Simulation summary

## AlIn₂Ga₃PAs₅ [No. 146]
DFT (r2SCAN) results
directionally averaged hole effective mass (harmonic mean): 0.159 m_e
median of the optical transition energies: 4.101 eV
E_mix (ref. In₃Ga₃PAs₅ and Al₃Ga₃PAs₅, both R3): -0.460 meV/atom

## SnGe7Se8 [Cm]
DFT (LDA) results
remark: doubtful
directionally averaged hole effective mass (harmonic mean): 1.443 m_e

## Cu₂ZrS₃ [No. 12], (100) surface plane, 9.1 Å film
HISS results
CBM depth below vacuum: 3.70 eV

## Zr3Fe2Cu [P4/mmm], (110) surface, 4.4 Å film
hybrid DFT (HSE06) results
remark: doubtful: it includes the strain energy of another functional's geometry
surface energy per unit area: 1.96 J m-2